reaction Al(N(CH3)2)2(iPr-amd)* → Al(N(CH3)2)(iPr-amd)* + N(CH3)2* on Al/Cu-terminated θ-CuAl2(101), iPr-amd: N,N'-diisopropylacetamidinate / r2SCAN+rVV10//rev-vdW-DF2 (remark: the same calculation in rev-vdW-DF2 missed its lab check) / energy barrier for the surface reaction from the adsorbed initial state 0.10 eV / ETS − E(gas-phase reactant) -2.17 eV
surface step Rh(CF3C(O)CC(CF3)O)(CO)2* → Rh(CO)2* + CF3C(O)CC(CF3)O* on the Rh(111) surface / optB88-vdW//rev-vdW-DF2 (remark: the same calculation in rev-vdW-DF2 missed its lab check; the saddle has no imaginary mode on a rigid slab; the barrier may be far too high, as the path may not begin at the reactant's lowest pose) / energy barrier for the surface reaction from the adsorbed initial state 0.31 eV
the reaction Ru(CH2C(CH)CH2)(CO)3* → Ru(CO)3* + CH2C(CH)CH2* on Ru(0001) precovered with 12.6 O per nm², 1.59 nm² cell / rev-vdW-DF2 (remark: this method missed its lab check on clean surfaces' barriers; the barrier may be too high, as the path starts above the reactants' lowest state) / energy barrier for the surface reaction from the adsorbed initial state 1.17 eV / Ea,rev (from separately adsorbed products) 2.02 eV
reaction Ti(N(CH3)2)2Cl2* → Ti(N(CH3)2)Cl2* + N(CH3)2* on Al-terminated γ-TiAl(110) precovered with 17.5 Al per nm², surface cell area 1.37 nm² / optB88-vdW//rev-vdW-DF2 (remark: the same calculation in rev-vdW-DF2 missed its lab check on clean surfaces' barriers) / energy barrier for the surface reaction from the adsorbed initial state 0.39 eV / ETS − E(gas-phase reactant) -1.25 eV / transition-state destabilization relative to the clean surface, both energies referenced to the gas (positive = less stable) 0.48 eV
Al(C2H5)2Cl* → Al(C2H5)Cl* + C2H5* on Al/Ru-terminated RuAl(110) / RPBE//rev-vdW-DF2 / energy barrier for the surface reaction from the adsorbed initial state 0.11 eV / ETS − E(gas-phase reactant) -0.64 eV
reaction Si2Cl6* → 2 SiCl3* on Co/Si-terminated CoSi(100) precovered with 6.8 Cl per nm², surface cell area 1.17 nm² / rev-vdW-DF2 (remark: this method missed its lab check on clean surfaces' barriers; the layer rearranges into a higher form than its reference, and a lower one may exist; only an estimate, as no saddle converged) / energy barrier for the surface reaction from the adsorbed initial state 3.54 eV / ETS − E(gas-phase reactant) 3.07 eV
the reaction Ni(tmeda)Cl2* → Ni(CH3N(CH2)CH2CH2N(CH3)CH3)Cl2* + H* on Ni/Si-terminated NiSi(111) precovered with 2.6 N(CH3)2 per nm², 1.54 nm² cell, tmeda: tetramethylethylenediamine / optB88-vdW//rev-vdW-DF2 (remark: the same calculation in rev-vdW-DF2 missed its lab check on clean surfaces' barriers; an adsorbed state may be short-lived; the barrier may be too low, as DFT didn't follow the whole path) / energy barrier for the surface reaction from the adsorbed initial state 1.29 eV
splitting of surface-bound Al(CH3)2Cl into adsorbed Al(CH3)2 and one chlorine adatom on the aluminum-terminated (110) face of Al3Ta precovered with 5.7 iodine atoms per square nanometer, surface cell area 1.4 nm² / RPBE//rev-vdW-DF2 (remark: the layer rearranges into a higher form than its reference, and a lower one may exist) / energy barrier for the surface reaction from the adsorbed initial state 0.66 eV